Calculated properties

crystal  space group  case  theory  remark  result
amorphous In-Ga-Zn-O (In:Ga:Zn = 3:1:1)  -  O atom (bonded to 2 In and 1 Ga; 3.35 Å from the defect) at interstitial H (charge +1; as a hydroxyl; nearest metals In at 2.6 Å, Ga at 2.7 Å, In at 2.7 Å, In at 2.8 Å and In at 2.8 Å)  DFT-r2SCAN  such values missed their lab check; a learned potential made the glass  quadrupole coupling C_Q of ¹⁷O 5.88 MHz; field-gradient asymmetry η 0.45
a 6-layer stack of BN in Ab Bc Ca Bc Ca Ab stacking  -  sites lettered from the bottom, anions in capitals  HSE06-D3(BJ) on r²SCAN+rVV10 geometries  not checked against measurements  electrostatic potential step (vacuum above minus below) 345.0 mV; out-of-plane 2D polarization (positive upward) 3.055 pC/m
the gas-phase dissociative electron attachment e⁻ + SnCl3(NCO) → SnCl3 + NCO⁻  -  -  CCSD(T)//ωB97X-D3(BJ)  not checked against measurements  thermochemical threshold energy at 0 K 0.02 eV
Mo(110)/w-Al0.67Sc0.33N(0001)/Mo(110) capacitor in short circuit  -  8 cation planes thick, ordered alloy with zigzag chains of the rarer cation, bcc Mo strained to fit the film, single domain, with In in place of all the outermost cations at its top interface, polarized toward the top interface  r²SCAN+rVV10  the same calculation in HSE06 missed its lab check; an interface reacted  electron barrier (interface that the polarization points away from) 0.88 eV; electron barrier (interface that the polarization points toward) 1.11 eV; hole barrier (interface that the polarization points away from) 2.36 eV; hole barrier (interface that the polarization points toward) 2.14 eV
4H-CSi  -  vacancy–H defect pair (v_C–H_i), at the k site of C, total magnetic moment 1 μ_B for q = 0 and 0 μ_B for q = -1  DD-r²SCAN + one-dimensional multiphonon theory with HSE06 coupling  such values missed their lab check badly, and real capture can be far faster  direct multiphonon capture cross-section at 300 K (electron capture at charge 0) 8.4e-16 cm²
HfSiO4  I41/amd  B on Si's site next to Si on Hf's site, charge 0, spin 1/2, about C1 symmetry, nucleus: Si with 4 O at 1.57 to 1.67 Å, 3.25 Å from the atom with the most spin  DFT-HSE06  a lower, rearranged state exists  net spin on the atom (in its Voronoi cell) 0.000 electrons
the aqueous oxidation of the Ge-Si bond of Ge(SiH3)3-SiH3 (a cluster model of SiGe) by H2O2 with F⁻  -  3 further explicit waters, etchant at 1 mol/L, its parts already together, an alternative to the lowest path found, multistep oxidation  LC-ωPBE-D3(BJ)/SMD//B3LYP-D4  this method missed its lab check; rough, as a constrained structure stands in for a saddle; ωB97M-V's barriers for Ge and SiGe are far above those from measured etch rates  Gibbs energy barrier at 25 °C (largest rise from the reactants or any minimum reached first) 129.3 kJ/mol
O vacancy near the amorphous ZrO2/amorphous SiO2 interface  -  interface 2, depth 1.4 Å into a-SiO2, CN(Si) = 2, CN(Zr) = 1  DFT-r2SCAN  one site in one model; the same calculation in HSE06 missed its lab check  transition level above valence band of amorphous ZrO2 (+2/0) 2.85 eV
non-crystalline In-Zn oxide of metal composition In:Zn = 1:2  -  O atom (bonded to 3 In and 1 Zn; 2.71 Å from the defect) at an O vacancy holding two H (charge +2; as one H on metal and a hydroxyl; the missing O was bonded to 1 In and 3 Zn; nearest metals Zn at 1.7 Å, In at 1.9 Å, Zn at 2.2 Å, Zn at 2.7 Å and In at 3.3 Å)  HSE06 on r²SCAN geometries  such values missed their lab check; a learned potential made the glass; the sign means little, as η is near 1  quadrupole coupling C_Q of ¹⁷O -2.78 MHz
a 6-atom Ni cluster on hydroxylated monoclinic HfO2(-111), with 2.3 terminal OH and 2.3 bridging OH per nm²  -  lowest flat-lying form  r²SCAN+rVV10  -  shortest Ni-Ni distance within the cluster 2.26 Å; shortest distance to a surface O atom 1.92 Å; net Bader charge on the cluster 0.57 e; net Hirshfeld spin moment on the cluster 4.2 μB; adhesion energy against the free cluster frozen in this shape (positive if bound) 6.20 eV
a single Al adatom on bare ZrN(100)  -  -  rev-vdW-DF2  the same calculation in r2SCAN+rVV10 missed its lab check on metal adatoms; the program warned about an electronic state  adsorption energy from the free atom (negative if bound) -3.096 eV
amorphous In-Ga-Zn-O (In:Ga:Zn = 2:3:1)  -  O atom (neighbours Ga at 1.89 Å (which has 4 O), Ga at 2.03 Å (5 O), Zn at 2.10 Å (4 O), In at 2.41 Å (4 O); 2.1 Å from the defect) at an O vacancy (charge +1; the missing O was bonded to 1 In and 2 Ga; nearest metals In at 1.4 Å, Ga at 2.0 Å, Ga at 2.4 Å, In at 3.3 Å and Zn at 3.5 Å)  HSE06 on r²SCAN geometries  a learned potential made the glass; this form is never the stable one in HSE06  net s spin on the atom (in its PAW sphere) 0.007 electrons; net p spin on the atom (in its PAW sphere) 0.087 electrons
cubic AlAs (aluminum arsenide)  F-43m  As substituting for Al at the core of the As-core 90° Shockley partial, Burgers vector 1/6⟨112⟩, line along ⟨110⟩, glide plane (111), core structure: glide set, with the double-period reconstruction, one defect per 16.1 Å of line  DFT-r2SCAN  -  distance from As to its nearest atom (at the core, charge 0) 2.44 Å; Löwdin charge of As (at the core, charge 0) 0.22 e; distance of its best site from the core's centre (charge 0) 4.4 Å; excess Voronoi volume of its best site in the clean core (charge 0) 5.1 %
tetragonal TiTaN2 (titanium tantalum nitride)  I41/amd  Ga hopping between interstitial positions, ordered phase of the alloy  PBEsol on r²SCAN geometries  not checked against measurements  migration barrier (along [010]) 1.34 eV; migration barrier (in all three dimensions) 1.56 eV; solution energy at the highest saddle (against bulk Ga) 10.91 eV; energy of the true interstitial above the lowest form, where it takes a host atom's site 1.09 eV; migration barrier as a true interstitial, never resting on a host atom's site 0.25 eV
Be-substituted AlSb (F-43m, 1.56% Be occupancy on the Al site, 2.7×10²⁰ cm⁻³)  -  regular array of uncharged dopant atoms, r2SCAN+rVV10-optimized cell of the undoped host, spin-orbit effects omitted  TASK on r²SCAN geometries  not checked against measurements  number of free holes per dopant 1
wurtzite GaN  P63mc  Cd–Ga defect pair (Cd_Ga–Ga_i), charge 0, atom: Cd with 4 N at 2.12 to 2.29 Å and 1 Ga at 2.71 Å, part of the defect  HSE06 ΔSCF on r²SCAN geometries  such values missed their lab check, which had only other elements  core-level Cd 3d binding-energy shift (relative to Cd on Ga's site at charge -1) 1.02 eV